Computed values

Calculations on Pt2AuCu3Pd2 (space group Fmmm) with r2SCAN (remark: doubtful) yield an energy of mixing from Pt2AuCu5 and Pt2AuPd5 in the I4/mmm structure of -1.147 meV/atom.